Computed values

the gas-phase reaction GaH2F → GaH2 + F
functional: CCSD(T)//PBE0-D3(BJ)
remark: not checked against measurements
bond strength as the dissociation enthalpy at T = 298 K: 555.6 kJ/mol